Computed values

- antipolar orthorhombic (Pbca) Hf0.5Zr0.5O2 with La on 6.25% of the cation sites and Ta on 6.25% of the cation sites, clamped to the polar phase's (001) plane at +2% biaxial strain, in its own lowest orientation, one quasi-random Hf14Zr14La2Ta2O64 cell: r²SCAN+rVV10 cell volume normalized per cation site 34.59 Å3, mean in-plane stress (tensile positive) 7.6 GPa